Simulation summary

Compound & Space group & Case & Theory & Result \\
\hline
NiAs-type titanium monoselenide & - & platinum-on-titanium substitution, 1 in 18 & r²SCAN & substitution energy 2.47 eV \\
Mg$_5$STe$_2$Se$_2$ & Cm & - & PET-MAD-S 1.6 (machine-learned potential) & shear modulus (Hill average) 16.48 GPa; Young's modulus (Hill average) 43.96 GPa; highest zone-centre vibration of the computed cell 346.5 cm⁻¹; energy of mixing from Mg5SSe4 and Mg5STe4 in the Imm2 structure 9.635 meV/atom; Poisson's ratio (Hill average) 0.334; longitudinal speed of sound in a polycrystal 4.452 km/s \\
alpha-tungsten carbide & - & vanadium-on-tungsten substitution, 1 in 18 & HSE & density of states within about 0.4 eV of the Fermi level 0.149 states/eV per atom \\
Sn$_4$TiPd$_3$La$_2$ & C222 & - & r²SCAN & lattice constant a 6.318 Å; lattice constant b 6.326 Å; lattice constant c 11.56 Å \\